Calculated properties

When NaTi2BiO6 (space group R3) is calculated with WC (remark: doubtful: it includes the strain energy of another functional's geometry), the energy of formation is -2.5 eV per atom.

When N₂NbZr₃ (space group Amm2, No. 38) is calculated with PET-MAD-S 1.6 (machine-learned potential), the energy of formation is -1.3 eV per atom.

We ran r2SCAN meta-GGA on BiBr₃Sr₃ (space group Pm3̄m, No. 221) and found that its energy of formation is -2.0 eV per atom.

When InMoO₄ (space group Cmmm, No. 65) is calculated with DFT (PBEsol), the energy of formation is -1.8 eV per atom.

We ran PET-MAD-S 1.6+D3(BJ) (machine-learned potential) on CsK2I3 (space group P-3m1) and found that its energy of formation is -1.9 eV per atom.

We ran r²SCAN+rVV10 on GeMgZn (space group F4̄3m, No. 216) and found that its energy of formation is -0.1 eV per atom.

When AlAsGa₂InN₃ (space group Pm, No. 6) is calculated with r2SCAN meta-GGA, the energy of formation is -0.5 eV per atom.

We ran SevenNet-0 (machine-learned potential) on Ge₄MoW (space group C2/m, No. 12) and found that its energy of formation is -0.1 eV per atom.